{"compound": "tetragonal ordered In0.5Ga0.5Bi", "space_group": "No. 115", "method": "PBEsol", "remark": "doubtful", "DOS near E_F (about ±0.2 eV) [states/eV per atom]": 0.244}
{"compound": "NbW2CrP2", "space_group": "P4mm", "system": "(110) surface, 6.8 Å film", "method": "PBEsol", "remark": "doubtful", "DOS near E_F (about ±0.2 eV) [states/eV per atom]": 0.610}